Simulation summary

[DFT-r2SCAN] amorphous In-Ga oxide (In:Ga = 1:1), In atom (bonded to 5 O at 2.04 to 2.23 Å), defect-free, quenched sample 1 (remark: such values missed their lab check, which had only other elements; a learned potential made the glass): quadrupole coupling C_Q of ¹¹⁵In = 181 MHz, field-gradient asymmetry η = 0.81
[LAK on r²SCAN geometries] amorphous InGaZnO4 (cooled at 3 K/ps), O atom (bonded to 1 In and 4 Zn; 2.69 Å from the defect) at an O vacancy (charge +2; the missing O was bonded to 1 In, 1 Ga and 1 Zn; nearest metals Ga at 2.2 Å, In at 2.3 Å, Zn at 2.3 Å, Zn at 2.7 Å and Zn at 3.2 Å) (remark: such values missed their lab check; a learned potential made the glass; the sign means little, as η is near 1): quadrupole coupling C_Q of ¹⁷O = -2.68 MHz
[ωB97X-D3(BJ)] gaseous CFClI⁻, singlet, anion of: chlorofluoroiodomethyl radical: C-F distance = 1.359 Å, C-Cl distance = 1.886 Å, C-I distance = 2.425 Å, Cl-C-F angle = 102 degrees, Cl-C-I angle = 102 degrees, F-C-I angle = 101 degrees
[DFT-HSE06] Rh in Fm-3m, r2SCAN structure: mean Fermi velocity = 8.63 ×10⁵ m/s
[scalar-relativistic ωB97M-V] isolated atom of lanthanum, lowest unrestricted SCF solution found: net number of unpaired spins = 1
[DD-RSH-CAM] cuprite Cu₂O, Sr_Cu: distance from the Sr atom to its nearest neighbour, O (charge +1) = 2.32 Å, displacement of the Sr atom from the lattice site (charge +1) = 0.92 Å, distance from the Sr atom to its nearest neighbour, O (charge 0) = 2.31 Å, displacement of the Sr atom from the lattice site (charge 0) = 0.84 Å
[ωB97M-V/SMD//B3LYP-D4] first transition state in the aqueous cleavage of the Si-Si bond of Si(SiH3)(OH)2-SiH3 (a cluster model of silicon) by F⁻ with NH4⁺, 3 further explicit waters, etchant at 1 mol/L, its parts already together, associative path; at this point: Si-F forms: Si-Si Wiberg bond order (bond to the leaving group) = 0.93, intrinsic atomic orbital charge on the central Si = 1.08 e, intrinsic atomic orbital charge on the leaving Si = 0.33 e, Si-F Wiberg bond order (forming bond) = 0.12
[ωB97M-V//ωB97X-D3(BJ)] the gas-phase dissociative ionization e⁻ + AlCl3(NH3) → AlCl2(NH3) + Cl⁺ + 2 e⁻ (remark: not checked against measurements): thermochemical threshold energy at 0 K = 18.44 eV
[transition-state theory on optB88-vdW//r²SCAN+rVV10] amorphous HfO2 with 6.7 OH per nm², reaction [C6H6N]* + HfCl4 → Cl* + [C6H6N]HfCl3 at a full inhibitor layer of aniline (bound by aniline + OH* → C6H6N* + H2O; 4.2 per nm²), less one molecule per cell,, 1.19 nm² cell, gas at 10 Pa (remark: not checked against measurements; from a constrained structure, not a true saddle; one patch of a glass that a learned potential made; the products lie above the transition state; with estimated vibrations): log10 of the rate constant of the reaction from the adsorbed state in s⁻¹ (250 °C) = 7.2
[HSE06 on r²SCAN+rVV10 geometries] wurtzite AlN with Zn on 8.33% of the cation sites and Zr on 8.33% of the cation sites, stress-free, one quasi-random Al40Zn4Zr4N48 cell, lowest unconstrained path found for polarization reversal in 48 formula units (remark: not checked against measurements): switching barrier = 82.4 meV per formula unit
[PBEsol on HSE06 geometries] Si, Re_Si, charge 0, spin 1/2, about D2d symmetry, nucleus: Si with 4 Si at 2.35 to 2.36 Å, 4.51 Å from the atom with the most spin, mean of 8 alike (remark: another electronic state than HSE06's; not a gapped ground state in this method): net spin on the atom (in its Voronoi cell) = 0.004 electrons
[DFT (LDA)] Ti-substituted Pca2₁ ZrO₂, 25% of cation sites, 0 GPa, one Zr₂₄Ti₈O₆₄ quasirandom supercell, spatially uniform +P to −P switching, cross-plane oxygen motion through Pbcm (remark: the same calculation in r2SCAN+rVV10 missed its lab check; real films switch at far lower fields): intrinsic coercive field from the path's steepest slope (forward) = 12.0 MV/cm, intrinsic coercive field from the path's steepest slope (backward) = 12.1 MV/cm
[B3LYP-D4/C-PCM] first transition structure for scission of the Ge-O bond of Ge(OH)₃-OGe(OH)₃, a molecular model of GeO₂, by the F⁻ ion in water, 3 further explicit waters, etchant at 1 mol/L, associative path; at this point: Ge-F forms: Ge-O distance (bond to the leaving group) = 1.784 Å, magnitude of the imaginary frequency = 124 cm-1, Ge-F distance (forming bond) = 2.431 Å, angle between the forming bond and the bond to the leaving group = 84 degrees
[DFT-r2SCAN] non-crystalline In–Ga–Zn oxide with [In]:[Ga]:[Zn] = 1:3:6, Zn atom (bonded to 4 O; 3.67 Å from the defect) at interstitial H (charge +1; as a hydroxyl; nearest metals Zn at 2.5 Å, Zn at 2.5 Å, Zn at 2.5 Å, In at 2.6 Å and Zn at 3.1 Å) (remark: such values missed their lab check; a learned potential made the glass): quadrupole coupling C_Q of ⁶⁷Zn = 25.1 MHz, field-gradient asymmetry η = 0.39
[HSE06 (partly with r²SCAN force constants) + T-matrix and Boltzmann transport] zinc-blende GeSi, Bi_Si, ordered host, 1×10²⁰ defects per cm³ in charge state +1, excluding free-carrier scattering (remark: the same calculation in r2SCAN missed its lab check on dopants that give free carriers; from a small supercell, whose images affect the defect strongly; the real, disordered material conducts heat much less well): mean phonon-defect scattering rate from the mass change alone (0.5 THz) = 0.064 ns⁻¹, mean phonon-defect scattering rate from the mass change alone (1 THz) = 1.4 ns⁻¹, mean phonon-defect scattering rate from the mass change alone (1.5 THz) = 17 ns⁻¹, mean phonon-defect scattering rate from the mass change alone (2 THz) = 230 ns⁻¹, mean phonon-defect scattering rate from the mass change alone (3 THz) = 55 ns⁻¹, mean phonon-defect scattering rate from the mass change alone (4 THz) = 40 ns⁻¹
[transition-state theory on r²SCAN+rVV10] model SiOCH: methylated a-SiO₂, 2.8 Si-CH₃ nm⁻², 1.4 OH nm⁻², reaction O-H* + AlCl3 → O-AlCl2* + HCl at a full inhibitor layer of (dimethylamino)trimethylsilane (bound by SiMe3(NMe2) + H* → SiC3H9* + C2H7N; 0.7 per nm²), lateral cell area 1.45 nm², under 10 Pa of gas (remark: not checked against measurements; from a constrained structure, not a true saddle; one patch of a glass that a learned potential made; the slab may have a lower form; with estimated vibrations): log10 of the prefactor of the reaction from the adsorbed state in s⁻¹ (250 °C) = 13.8, log10 of the rate constant of the reaction from the adsorbed state in s⁻¹ (250 °C) = -3.1
[ωB97X-D3(BJ)] intermediate minimum on the potential energy surface for the gas-phase ligand exchange AlH(CH₃)₂ + BH₃ → AlH₂(CH₃) + BH₂CH₃, spin multiplicity 1, containing both the breaking and the forming bonds: entropy at 298 K and 1 bar relative to the separated reactants = -161.6 J/(mol K), Al-B distance (additional bond between the two reactants) = 2.17 Å, Al-B Mayer bond order (additional bond between the two reactants) = 0.35, total Hirshfeld charge on the first reactant's atoms = 0.22 e
[DFT-HSE06] oxygen vacancy (V_O) in amorphous gallium zinc oxide with Ga:Zn = 1:1, Fermi level at the conduction band edge, relative to ½O₂ (remark: a learned potential made the glass; not checked against measurements): standard deviation over samples of the lowest formation energy plus long-range migration barrier (charge +2) = 0.20 eV
[HSE06 on r²SCAN geometries] non-crystalline In–Ga–Zn oxide with [In]:[Ga]:[Zn] = 1:3:2, Ga atom (bonded to 4 O at 1.83 to 1.87 Å), defect-free, melt-quenched sample 7 (remark: such values missed their lab check; a learned potential made the glass): quadrupole coupling C_Q of ⁷¹Ga = -9.2 MHz
[r²SCAN on r²SCAN+rVV10 geometries] free-standing (111) slab of monoclinic (P21/c) ZrO₂ with 5 cation layers, 49 Å² surface cell, 6 H₂O added to each of the top and bottom faces (remark: not checked against measurements): energy relative to the bulk monoclinic (P21/c) phase and free H2O at 0 K = -195.2 meV per cation
[DFT-r2SCAN] non-crystalline In–Ga–Zn oxide with [In]:[Ga]:[Zn] = 4:2:3, In atom (neighbours O at 2.11, 2.12, 2.19, 2.21, 2.25 and 2.44 Å; nearest metal Ga at 3.10 Å; 4.38 Å from the defect) at an O vacancy (charge +1; the missing O was bonded to 1 In, 1 Ga and 1 Zn; nearest metals Ga at 1.7 Å, In at 2.3 Å, Zn at 2.4 Å, In at 2.9 Å and Zn at 3.2 Å) (remark: a learned potential made the glass; it may ionize in a larger cell; this form is never the stable one in HSE06): net s spin on the atom (in its PAW sphere) = 0.002 electrons, net p spin on the atom (in its PAW sphere) = 0.000 electrons, net d spin on the atom (in its PAW sphere) = 0.000 electrons
[B2GP-PLYP-D3(BJ)//ωB97X-D3(BJ)] the gas-phase dissociative ionization e⁻ + MeNH2 → CH3 + NH2⁺ + 2 e⁻, parent molecule: methylamine (remark: this method's mean absolute error is over its lab check's limit): thermochemical threshold energy at 0 K = 14.54 eV
[ωB97M-V//ωB97X-D3(BJ)] gas-phase dissociative ionization e⁻ + Te(iPr)Cl → Te(iPr) + Cl⁺ + 2 e⁻ (remark: not checked against measurements; a structure keeps a stray imaginary mode): thermochemical threshold energy at 0 K = 15.66 eV
[ωB97M-V//ωB97X-D3(BJ)] the gas-phase dissociative ionization e⁻ + Os(OH)4 → Os(OH)3 + OH⁺ + 2 e⁻ (remark: not checked against measurements; a ground state's spin is unsure): thermochemical threshold energy at 0 K = 16.06 eV
[rev-vdW-DF2] CH₃NC(CH₂)NCH₂ adsorbate on NiSi₂(111), Si-terminated (remark: this method missed its lab check): formation energy (against CH4(g), NH3(g) and H2(g)) = 4.16 eV
[r²SCAN ΔSCF] AlN, v_Al-O_N, charge -2, atom: Al with 1 O at 1.82 Å and 3 N at 1.87 to 1.89 Å, 1.8 Å from the defect (remark: such values missed their lab check, which had only other elements): core-level Al 2p binding-energy shift (relative to the perfect crystal) = -0.33 eV, initial-state part of the Al 2p shift (relative to the perfect crystal) = -0.43 eV, final-state (screening) part of the Al 2p shift (relative to the perfect crystal) = 0.10 eV
[ωB97M-V//ωB97X-D3(BJ)] the gas-phase dissociative ionization e⁻ + SiMe3(O2CH) → SiMe2(O2CH)⁺ + CH3 + 2 e⁻ (remark: not checked against measurements): thermochemical threshold energy at 0 K = 9.60 eV
[r²SCAN + T-matrix and Boltzmann transport] C in Fd-3m, In on C's site, charge +1, 2 unpaired electrons, no free-carrier scattering (remark: this method missed its lab check on dopants that give free carriers; leaves out scattering by the defect's spin or reorientation; rough, as it's largely extrapolated to long waves; rough, as its spin state depends on the k-points): lattice thermal conductivity at 300 K (1e21 defects/cm³) = 88.3 W/(m K)
[LAK with a full core hole on r²SCAN geometries] non-crystalline In–Ga–Zn oxide with [In]:[Ga]:[Zn] = 1:1:4, O atom (of a hydroxyl; neighbours Ga at 1.92 Å (which has 4 O), Zn at 2.09 Å (4 O), Zn at 2.14 Å (4 O); H at 1.004 Å; 1.0 Å from the defect) at interstitial H (charge +1; as a hydroxyl; nearest metals Ga at 2.5 Å, Zn at 2.5 Å, Zn at 2.5 Å, Zn at 2.6 Å and Zn at 2.9 Å) (remark: such values missed their lab check; a learned potential made the glass): shift of the onset of the O K-edge absorption (relative to the same atom without the defect) = 2.02 eV, shift of the centroid of the O K-edge absorption (relative to the same atom without the defect) = 0.86 eV
[detailed balance with unit sticking on rev-vdW-DF2] BHF2 adsorbed on W(110) (remark: this method missed its lab check on binding energies): log10 of the desorption rate constant in s⁻¹ (200 °C) = 4.1, log10 of the desorption rate constant in s⁻¹ (300 °C) = 6.3, log10 of the desorption rate constant in s⁻¹ (400 °C) = 7.8
[rev-vdW-DF2] CH₂CN adsorbate on TaSi₂(101̄2), Si-terminated: C-N bond length within the adsorbate = 1.40 Å
[r²SCAN+rVV10] bare Ru(0001), band of the rock of CH3 bonded to N (mixed with the antisymmetric N-C stretch of CH3 bonded to N; the 3rd highest in wavenumber of 4 such; 2 modes per cell) at the reacting site after the step Hf(NMe2)4 → Hf(NMe2)3* + NMe2*, 1.0 nm² cell (remark: the product may have lower forms): share of the named motion in the band = 56 %